PBEsol predicts that Ni_1 on Zr(0001) has a shortest adatom–Zr bond length at the saddle point of the hop with the lowest activation energy of 2.49 Å, an adatom z coordinate at the saddle point of the easiest hop, with the clean surface's topmost atom at z = 0 of 1.72 Å and a size of the adatom's Hirshfeld spin moment at the activated state of the easiest hop of 0.00 Bohr magnetons.